First-principles data

Within PBEsol ΔSCF on r²SCAN+rVV10 geometries, a C atom (in a molecule with no bond to the surface; bonded to H and 2 C; one of 5 alike) of intact adsorbed benzaldehyde on amorphous SiO2 with 4.1 OH per nm² (coverage 0.69 per nm²) (remark: not checked against measurements; one small patch, and a learned potential made the glass; the surface is metastable, as it has a lower form; at best metastable, as a reacted form is lower) is found to have a core-level C 1s binding-energy shift (relative to C bonded to H and 2 C in gaseous benzaldehyde, 1.39 and 1.39 Å from its heavy neighbours) of -0.57 eV.